At the r2SCAN+rVV10 level, the etch step CF3I(g) → CF3 (on 1 Ge) + I (on 1 Ge) (CF3I breaking its C-I bond) on bare Ge(111), with adatoms and rest atoms (2×2) (1.66 nm² cell) (remark: not checked against measurements) shows an adsorption energy of the pre-reaction complex (negative if exothermic) of -0.44 eV and an E_rxn (product minus isolated reactants) of -2.07 eV. According to r2SCAN+rVV10, the reaction SiHCl3(g) → SiHCl2* + Cl* (dissociative adsorption) at the two atoms of one dimer (bare Si and bare Si) on otherwise H-covered 3C-SiC(001)-2×1 (1.52 nm² cell) (remark: not checked against measurements) has a precursor-state adsorption energy before reaction (negative = bound) of -0.51 eV and an energy change on going from the separated reactants to the product of -2.95 eV. According to RPBE//r2SCAN+rVV10, the reaction CH3(g) + H* → CH4(g) (abstraction by a radical) at a surface N adatom on H-covered AlN(0001)-2×2 with N adatoms (1.00 nm² cell) (remark: not checked against measurements; an electron probably moves on adsorption; the surface has already gained unpaired spins) has a precursor-state adsorption energy before reaction (negative = bound) of -0.22 eV. At the RPBE//r2SCAN+rVV10 level, the reaction Ga(CH3)3(g) → Ga(CH3)2* + CH3* (dissociative adsorption) at the two atoms of one dimer (bare As and bare As) on clean InAs(001)-β2(2×4) (the dimer is a top one, 2.96 nm² cell) (remark: not checked against measurements) shows a precursor-state adsorption energy before reaction (negative = bound) of 0.17 eV and an energy change on going from the separated reactants to the product of -0.33 eV. According to ωB97M-V//r2SCAN+rVV10, the ligand transfer F* + TiCl4 → Cl* + TiFCl3, which hands Cl to a top Sc atom (originally bonded to 5 F) on ScF3(100) surface at its five-coordinated site (1.62 nm² cell) (remark: not checked against measurements) has an adsorption energy of the unreacted molecule (negative = exothermic) of -1.78 eV, an overall reaction energy, separated reactants to separated products of -0.25 eV, an energy of the adsorbed product state with respect to the separated reactants of -1.01 eV and an energy of the desorbed gaseous product relative to its adsorbed state of 0.75 eV. At the HSE06-D3(BJ)//r2SCAN+rVV10 level, the reaction O-SiH2(NEt2)* + OH → O-SiH(NEt2)(OH)* + H (ligand's substitution by a radical; following O-H* + SiH2(NEt2)2 → O-SiH2(NEt2)* + HNEt2; the grafted Si is bonded to one O of the surface) on α-cristobalite SiO2(101) with 4.9 single Si-OH groups per nm² (1.63 nm² cell) (remark: not checked against measurements; an electron probably moves on adsorption; the surface has already gained unpaired spins) shows a precursor-state adsorption energy before reaction (negative = bound) of -2.18 eV. According to rev-vdW-DF2//r2SCAN+rVV10, the etch step (*GeH)(*Si)2SiH + H2O2(g) → (*Si)2SiH(OH) + *GeH(OH) (H2O2 breaking the Si-Ge dimer bond) on (100) surface of Si0.5Ge0.5 in the 2×1 reconstruction with one H at each end of every dimer (at the Si that starts bonded to H at 1.49, Si at 2.35, Si at 2.36 and Ge at 2.46 Å, whose 2.46 Å bond breaks, 1.22 nm² cell) (remark: not checked against measurements; one random arrangement of the alloy) has an adsorption energy of the pre-reaction complex (negative if exothermic) of -0.24 eV and an E_rxn (product minus isolated reactants) of -4.41 eV. At the HSE06-D3(BJ)//r2SCAN+rVV10 level, the etch step *Zr + *OH + HCl(g) → *Zr-Cl + H2O(g) (HCl turning OH into H2O; once the site has reacted with 1 HCl) on pristine (001) facet of monoclinic-phase ZrO2 (1.07 nm² cell) (remark: not checked against measurements; the reference surface relaxed to a lower form; the surface is metastable, as it has a lower form) shows an adsorption energy of the pre-reaction complex (negative if exothermic) of -0.61 eV, an overall reaction energy (isolated reactants to isolated products) of -0.25 eV and an energy change on forming the adsorbed products from the separated reactants of -0.31 eV. At the RPBE//r2SCAN+rVV10 level, the ligand transfer O* + MoF6 → O-MoF5* + F*, which hands F to a top Y atom (originally bonded to 5 O) on (111)-oriented bixbyite Y2O3 with a clean surface (1.94 nm² cell) (remark: not checked against measurements) shows an adsorption energy of the unreacted molecule (negative = exothermic) of -1.80 eV. At the HSE06-D3(BJ)//r2SCAN+rVV10 level, the reaction O-La(C5H5)2* + H2O → O-La(C5H5)(OH)* + CpH (co-reactant's ligand exchange; following O-H* + LaCp3 → O-La(C5H5)2* + CpH; the grafted La is bonded to one O and two OH of the surface) on hydroxylated hexagonal La2O3(0001), with 10.0 OH per nm² (1.20 nm² cell) (remark: not checked against measurements; the reference surface relaxed to a lower form; the surface rearranged as it relaxed) shows a precursor-state adsorption energy before reaction (negative = bound) of -0.93 eV, a reaction energy ΔE, separated reactants → separated products of 0.33 eV, a pre-desorption reaction energy, from separated reactants to adsorbed products of -0.33 eV and an energy needed to release the adsorbed product into the gas phase of 0.66 eV. According to r2SCAN+rVV10, the reaction O-Zr(NMe2)3* + H2O → O-Zr(NMe2)2(OH)* + HNMe2 (co-reactant's ligand exchange; following O-H* + Zr(NMe2)4 → O-Zr(NMe2)3* + HNMe2; the grafted Zr is bonded to two O and one OH of the surface) on hydroxylated monoclinic HfO2(001), with 7.6 bridging OH per nm² (1.06 nm² cell) (remark: not checked against measurements) has an energy of adsorption of the unreacted species (exothermic taken as negative) of -1.08 eV, an overall reaction energy ΔE (isolated reactants → isolated products) of -0.48 eV, an energy of reaction ΔEr at the most favourable site studied (reactants and products both separated) of -1.01 eV, a pre-desorption reaction energy E_rxn (vs. separated reactants) of -1.57 eV and an energy change on desorption of the product molecule (adsorbed → gas) of 1.09 eV. According to rev-vdW-DF2//r2SCAN+rVV10, the reaction O-ZnMe* + H2O → O-Zn(OH)* + CH4 (co-reactant's ligand exchange; following O-H* + ZnMe2 → O-ZnMe* + CH4; the grafted Zn is bonded to two O of the surface) on amorphous InGaZnO4 with 6.9 × 10¹⁴ OH groups/cm² (1.16 nm² cell) (remark: not checked against measurements; one patch of a glass that a learned potential made) has an energy of adsorption of the unreacted species (exothermic taken as negative) of -0.86 eV, an overall reaction energy ΔE (isolated reactants → isolated products) of -0.14 eV, an energy of reaction ΔEr at the most favourable site studied (reactants and products both separated) of -0.71 eV, a pre-desorption reaction energy E_rxn (vs. separated reactants) of -0.35 eV and an energy change on desorption of the product molecule (adsorbed → gas) of 0.20 eV. According to RPBE//r2SCAN+rVV10, the etch step (*N)SiF3 + FNO(g) → *N(NO) + SiF4(g) (FNO breaking the last Si-N back bond; once the site has reacted with 2 HF) on NH2/NH-terminated β-Si3N4(0001) (6.0 NH2/nm², 6.0 NH/nm²) (1.50 nm² cell) (remark: not checked against measurements) has an adsorption energy of the pre-reaction complex (negative if exothermic) of -0.08 eV, an overall reaction energy (isolated reactants to isolated products) of -1.37 eV, an energy of reaction for the most favourable site examined, with reactants and products at infinite separation of -1.44 eV, an energy change on forming the adsorbed products from the separated reactants of -1.07 eV and an energy required to desorb the volatile reaction product of -0.30 eV. According to RPBE//r2SCAN+rVV10, the reaction GeH4(g) + H* → GeH3* + H2(g) (exchange with a surface group; the molecule's H atom bonds to the surface group's H atom, and the rest of the molecule stays on the surface) at a surface N adatom on InN(0001)-2×2, N adatom structure, H-covered (1.30 nm² cell) (remark: not checked against measurements) has a precursor-state adsorption energy before reaction (negative = bound) of 0.21 eV, a reaction energy ΔE, separated reactants → separated products of 0.26 eV, a pre-desorption reaction energy, from separated reactants to adsorbed products of 0.31 eV and an energy needed to release the adsorbed product into the gas phase of -0.06 eV. According to rev-vdW-DF2//r2SCAN+rVV10, the reaction O-H* + Mg(EtCp)2 → O-Mg(EtCp)* + EtCpH (first ligand exchange) on hydroxylated α-Al2O3(0001) with 15.3 bridging OH per nm² (1.37 nm² cell) (remark: not checked against measurements; a ligand has slipped in that state) has an energy of adsorption of the unreacted species (exothermic taken as negative) of -1.65 eV. According to HSE06-D3(BJ)//r2SCAN+rVV10, the reaction O-H* + Ta(NtBu)(NEt2)3 → O-Ta(NtBu)(NEt2)2* + HNEt2 (first ligand exchange) on a-Ta2O5 surface, OH coverage 4.7 nm⁻² (1.27 nm² cell) (remark: not checked against measurements; one patch of a glass that a learned potential made) has a precursor-state adsorption energy before reaction (negative = bound) of -1.88 eV, a reaction energy ΔE, separated reactants → separated products of -2.16 eV, an energy of reaction from isolated reactants to isolated products, at the best site identified of -2.39 eV, a pre-desorption reaction energy, from separated reactants to adsorbed products of -2.86 eV and an energy needed to release the adsorbed product into the gas phase of 0.69 eV.